formula  functional  remark  nearest Ge neighbor distance at the minimum-energy binding site [angstrom]  vertical distance above the outermost atom of the clean surface, at the minimum-energy site [angstrom]  Bader charge at the most stable site [e]  absolute value of the Hirshfeld-projected spin moment on the adatom, most stable site [Bohr magnetons]
lone Ag atom adsorbed on H-covered Ge(100)-2×1 (two H per dimer, one on each Ge atom)  r2SCAN+rVV10  it lies within the top layers, so is no ordinary adatom; may depend on the cell and k-mesh  2.79  -1.80  0.06  0.00